{"compound": "gaseous RuO3", "system": "name: ruthenium trioxide", "method": "ωB97M-V//ωB97X-D3(BJ)", "Ru(4d) character of the hole left by vertical ionisation [%]": 55, "O(2p) character of the hole left by vertical ionisation [%]": 30, "Ru(5s) character of the hole left by vertical ionisation [%]": 12, "r_rms (ionized orbital, vertical ionization) [angstrom]": 1.4}
{"compound": "gaseous Ru(CO)4(OH2)", "system": "name: aquatetracarbonylruthenium", "method": "ωB97M-V//ωB97X-D3(BJ)", "Ru(4d) character of the hole left by vertical ionisation [%]": 50, "C(2p) character of the hole left by vertical ionisation [%]": 21, "O(2p) character of the hole left by vertical ionisation [%]": 15, "C(2s) character of the hole left by vertical ionisation [%]": 10, "proportion of the orbital losing an electron on vertical ionization that is not described by the free atoms' occupied shells [%]": 5, "r_rms (ionized orbital, vertical ionization) [angstrom]": 1.7}
{"compound": "gaseous RuH2", "system": "name: ruthenium dihydride", "method": "ωB97M-V//ωB97X-D3(BJ)", "Ru(4d) character of the hole left by vertical ionisation [%]": 100, "r_rms (ionized orbital, vertical ionization) [angstrom]": 1.0}
{"compound": "gaseous RuH(PF3)3", "system": "name: hydridotris(trifluorophosphine)ruthenium", "method": "ωB97M-V//ωB97X-D3(BJ)", "Ru(4d) character of the hole left by vertical ionisation [%]": 51, "P(3p) character of the hole left by vertical ionisation [%]": 18, "P(3s) character of the hole left by vertical ionisation [%]": 16, "F(2p) character of the hole left by vertical ionisation [%]": 8, "proportion of the orbital losing an electron on vertical ionization that is not described by the free atoms' occupied shells [%]": 7, "r_rms (ionized orbital, vertical ionization) [angstrom]": 1.8}
{"compound": "gaseous RuFCl3", "system": "name: trichlorofluororuthenium", "method": "ωB97M-V//ωB97X-D3(BJ)", "remark": "a ground state's spin is unsure", "Ru(4d) character of the hole left by vertical ionisation [%]": 56, "Cl(3p) character of the hole left by vertical ionisation [%]": 38, "F(2p) character of the hole left by vertical ionisation [%]": 5, "r_rms (ionized orbital, vertical ionization) [angstrom]": 1.7}
{"compound": "gaseous Ru(OMe)2", "system": "name: dimethoxoruthenium", "method": "ωB97M-V//ωB97X-D3(BJ)", "Ru(4d) character of the hole left by vertical ionisation [%]": 44, "O(2p) character of the hole left by vertical ionisation [%]": 33, "Ru(5s) character of the hole left by vertical ionisation [%]": 15, "H(1s) character of the hole left by vertical ionisation [%]": 4, "r_rms (ionized orbital, vertical ionization) [angstrom]": 1.7}
{"compound": "gaseous RuF2", "system": "name: ruthenium difluoride", "method": "ωB97M-V//ωB97X-D3(BJ)", "Ru(4d) character of the hole left by vertical ionisation [%]": 49, "Ru(5s) character of the hole left by vertical ionisation [%]": 30, "F(2p) character of the hole left by vertical ionisation [%]": 16, "proportion of the orbital losing an electron on vertical ionization that is not described by the free atoms' occupied shells [%]": 5, "r_rms (ionized orbital, vertical ionization) [angstrom]": 1.4}
{"compound": "gaseous RuI2", "system": "name: ruthenium diiodide", "method": "ωB97M-V//ωB97X-D3(BJ)", "Ru(4d) character of the hole left by vertical ionisation [%]": 100, "r_rms (ionized orbital, vertical ionization) [angstrom]": 1.0}
{"compound": "gaseous Ru(NH2)", "system": "name: amidoruthenium", "method": "ωB97M-V//ωB97X-D3(BJ)", "Ru(4d) character of the hole left by vertical ionisation [%]": 96, "r_rms (ionized orbital, vertical ionization) [angstrom]": 1.1}
{"compound": "gaseous Ru(CO)2(PH3)", "system": "name: dicarbonyl(phosphine)ruthenium", "method": "ωB97M-V//ωB97X-D3(BJ)", "Ru(4d) character of the hole left by vertical ionisation [%]": 81, "Ru(5s) character of the hole left by vertical ionisation [%]": 14, "r_rms (ionized orbital, vertical ionization) [angstrom]": 1.3}
{"compound": "gaseous RuF(CO)2", "system": "name: dicarbonylfluororuthenium", "method": "ωB97M-V//ωB97X-D3(BJ)", "Ru(4d) character of the hole left by vertical ionisation [%]": 68, "F(2p) character of the hole left by vertical ionisation [%]": 13, "O(2p) character of the hole left by vertical ionisation [%]": 11, "C(2p) character of the hole left by vertical ionisation [%]": 7, "r_rms (ionized orbital, vertical ionization) [angstrom]": 1.5}
{"compound": "gaseous Ru(MeCp)(NH2)", "system": "name: amido(methylcyclopentadienyl)ruthenium", "method": "ωB97M-V//ωB97X-D3(BJ)", "Ru(4d) character of the hole left by vertical ionisation [%]": 78, "C(2p) character of the hole left by vertical ionisation [%]": 12, "N(2p) character of the hole left by vertical ionisation [%]": 9, "r_rms (ionized orbital, vertical ionization) [angstrom]": 1.4}